DFT results

[r2SCAN] BaTi30Mo6N39 [P-31m]: net moment = 0.0 μB per atom
[r2SCAN+rVV10] Sn3Se [Pmm2, orthorhombic]: net moment = 0.0 μB per atom
[r2SCAN+rVV10] W2O3(PO4)2 [P42/m, tetragonal]: net moment = 0.0 μB per atom
[PBEsol] Fe3Co3As [R-3m, rhombohedral]: net moment = 1.8 μB per atom
[r2SCAN] Cu5Ta4O12 [C2/m, monoclinic] (remark: the magnetic order is undecided): net moment = 0.0 μB per atom
[r2SCAN] Mg5InGa6Al3Te20 [C2, monoclinic]: net moment = 0.0 μB per atom
[r2SCAN] CdGeN2 [Pna21, orthorhombic]: net moment = 0.0 μB per atom
[HSE06] Ca11Sb12O41 [P3m1, trigonal]: net moment = 0.0 μB per atom
[r2SCAN+rVV10] TlIn7Te8Se4 [P1, triclinic]: net moment = 0.0 μB per atom
[r2SCAN+U] NiAl2O4 [Pnma, orthorhombic]: net moment = 0.0 μB per atom
[r2SCAN+rVV10] LuBiS3 [P213, cubic]: net moment = 0.0 μB per atom
[r2SCAN] Hf3Co4Si4 [Immm, orthorhombic]: net moment = 0.2 μB per atom
[HSE06] RbKCu2Se2 [P-3m1, trigonal]: net moment = 0.0 μB per atom
[r2SCAN] Hf3Pb2C2 [P-6m2, hexagonal]: net moment = 0.0 μB per atom
[r2SCAN+rVV10] Hf12Be4PbSi8Te4 [C2/m, monoclinic]: net moment = 0.0 μB per atom
[r2SCAN+rVV10] CuMg8Hg2MoTe12 [P1, triclinic] (remark: the magnetic order is undecided): net moment = 0.1 μB per atom
[r2SCAN] Cu4As7TeO24 [Pmm2] (remark: the magnetic order is undecided): net moment = 0.1 μB per atom
[r2SCAN] Sc2HfNbC2N2 [Cmmm, orthorhombic]: net moment = 0.0 μB per atom
[r2SCAN] MoCoB [Pnma]: net moment = 0.0 μB per atom
[HSE06] BaAgCuSiS4 [I-4]: net moment = 0.0 μB per atom
[r2SCAN+rVV10] La2GeSb [P42/mmc, tetragonal]: net moment = 0.0 μB per atom
[r2SCAN] LaCoGe [P4/nmm, tetragonal]: net moment = 0.0 μB per atom
[r2SCAN] LaSb3O9 [P21/m, monoclinic]: net moment = 0.0 μB per atom
[r2SCAN] Mn2FeOs2Ir [C2/m, monoclinic]: net moment = 0.0 μB per atom